[r2SCAN+rVV10] amorphous Si₂N₂O terminated with 1.7 NH₂, 3.4 OH and 3.4 NH per nm², surface N atom (bonded to 2 Si; 3.6 Å below the adsorbate-free surface's top heavy atom) beside reacted RuO4 (turned into H2NO4Ru (with NH2 from the slab, on Si)), adsorption density 0.85 nm⁻² (remark: one small patch, and a learned potential made the glass; the surface is metastable, as it has a lower form; other products may be lower): distance from N to its nearest bonded Si neighbour = 1.73 Å, length of the longest nitrogen–silicon bond = 1.74 Å